DFT (PBEsol) gives rock-salt GaTe in Fm-3m (remark: doubtful) an electronic density of states near the Fermi level (within about 0.4 eV) of 0.453 states/eV per atom.